First-principles data

| Compound | Space group | Theory | Result | measured |
|---|---|---|---|---|
| 12R-PbI2 | R-3m | r2SCAN shifted to the HSE06 gap with spin–orbit coupling | refractive index at 589 nm (across c) 3.07; refractive index at 589 nm (along c) 2.81 | PbI2 (P-3m1): refractive index 2.8 (at 589 nm, in the basal plane), refractive index 2.13 (at 589 nm, along c) |
| FeGeF₄ | C2/c | r2SCAN+U+rVV10 shifted to the HSE06 gap | refractive index at 589 nm (nearly perpendicular to the bc plane) 1.72; refractive index at 589 nm (along b) 1.74; refractive index at 589 nm (at 10° from c) 1.86 | - |
| SrCaZnAs₂ | Cmc2₁ | r2SCAN+rVV10 shifted to the HSE06 gap | refractive index at 589 nm (along a) 3.56; refractive index at 589 nm (along b) 3.57; refractive index at 589 nm (along c) 3.39 | - |
| Rb₂PbCe₂S₆ | C2/m | r2SCAN+rVV10 shifted to the HSE06 gap | refractive index at 589 nm (perpendicular to the ab plane) 2.31; refractive index at 589 nm (along a) 2.93; refractive index at 589 nm (along b) 2.96 | - |
| CuC₄ONH₇Cl | C2/m | r2SCAN+rVV10 shifted to the HSE06 gap | refractive index at 589 nm (at 10° from c) 1.67; refractive index at 589 nm (along b) 1.67; refractive index at 589 nm (nearly perpendicular to the bc plane) 1.91 | - |
| BaSe₂O₅ | P2₁/c | r2SCAN shifted to the HSE06 gap | refractive index at 589 nm (at 18° from a) 1.88; refractive index at 589 nm (along b) 1.90; refractive index at 589 nm (at 21° from c) 1.94 | - |
| Fr₂NaCrH₆ | P3̄m1 | r2SCAN shifted to the HSE06 gap | refractive index at 589 nm (across c) 1.73; refractive index at 589 nm (along c) 1.72 | - |
| Ba(SeH)I | C2/m | r2SCAN+rVV10 shifted to the HSE06 gap | refractive index at 589 nm (at 49° from a) 1.95; refractive index at 589 nm (along b) 1.96; refractive index at 589 nm (at 35° from c) 1.98 | - |
| CaSnS₃ | Pnma | r2SCAN shifted to the HSE06 gap | refractive index at 589 nm (along a) 3.20; refractive index at 589 nm (along b) 3.07; refractive index at 589 nm (along c) 2.83 | - |
| La(SO4)(OH) | P21/c | r2SCAN shifted to the HSE06 gap | refractive index at 589 nm (at 26° from c) 1.69; refractive index at 589 nm (at 48° from a) 1.71; refractive index at 589 nm (along b) 1.71 | - |
| V₂O₅ | Pbam | r2SCAN shifted to the HSE06 gap | refractive index at 589 nm (along a) 2.26; refractive index at 589 nm (along b) 2.54; refractive index at 589 nm (along c) 2.61 | V2O5 (Pmmn): refractive index 2.42 |
| C₁₈H₂₀Au₂N₈ | P1̄ | r2SCAN+rVV10 shifted to the HSE06 gap | refractive index at 589 nm (at 24° from b) 1.67; refractive index at 589 nm (at 40° from a) 1.93; refractive index at 589 nm (at 40° from c) 2.01 | - |
| Rb₃TcCl₇ | Cm | r2SCAN+rVV10 shifted to the HSE06 gap | refractive index at 589 nm (at 15° from c) 1.82; refractive index at 589 nm (at 32° from a) 1.85; refractive index at 589 nm (along b) 1.85 | - |
| Fr2Rb3H5 | C2/m | r2SCAN+rVV10 shifted to the HSE06 gap | refractive index at 589 nm (nearly perpendicular to the ab plane) 1.75; refractive index at 589 nm (at 4° from a) 1.76; refractive index at 589 nm (along b) 1.77 | - |
| BaNd₂CuO₅ | P4/mbm | r2SCAN shifted to the HSE06 gap | refractive index at 589 nm (across c) 2.13; refractive index at 589 nm (along c) 2.16 | - |
| Pr₂(C₂O₄)₃·6H₂O | P1̄ | r2SCAN+rVV10 shifted to the HSE06 gap | refractive index at 589 nm (at 47° from a) 1.59; refractive index at 589 nm (at 43° from b) 1.64; refractive index at 589 nm (at 33° from c) 1.64 | - |
| orthorhombic SiP2 | Pnma | r2SCAN+rVV10 shifted to the HSE06 gap | refractive index at 589 nm (along a) 3.31; refractive index at 589 nm (along b) 3.43; refractive index at 589 nm (along c) 3.14 | - |
| Sr₂(OH)₂IBr | Cm | r2SCAN shifted to the HSE06 gap | refractive index at 589 nm (at 11° from c) 1.77; refractive index at 589 nm (along b) 1.78; refractive index at 589 nm (at 29° from a) 1.78 | - |
| K₃SnGe₂Br₉ | P3̄m1 | r2SCAN+rVV10 shifted to the HSE06 gap | refractive index at 589 nm (across c) 2.85; refractive index at 589 nm (along c) 2.92 | - |
| CaCu₂V₂O₈ | P2₁/c | r2SCAN shifted to the HSE06 gap | refractive index at 589 nm (perpendicular to the ab plane) 2.01; refractive index at 589 nm (along b) 2.15; refractive index at 589 nm (along a) 2.16 | - |
| Y(SH)S | P2₁/m | r2SCAN shifted to the HSE06 gap | refractive index at 589 nm (nearly perpendicular to the ab plane) 2.34; refractive index at 589 nm (along b) 2.38; refractive index at 589 nm (at 3° from a) 2.45 | - |
| Sr4SbNTe | Cmcm | r2SCAN+rVV10 shifted to the HSE06 gap | refractive index at 589 nm (along a) 3.04; refractive index at 589 nm (along b) 2.87; refractive index at 589 nm (along c) 3.09 | - |
| NHS₇ | Pnma | r2SCAN+rVV10 shifted to the HSE06 gap | refractive index at 589 nm (along a) 1.99; refractive index at 589 nm (along b) 2.35; refractive index at 589 nm (along c) 2.43 | - |
| KMgBe₂F₈ | P1̄ | r2SCAN shifted to the HSE06 gap | refractive index at 589 nm (at 59° from a) 1.37; refractive index at 589 nm (at 40° from c) 1.38; refractive index at 589 nm (at 38° from b) 1.75 | - |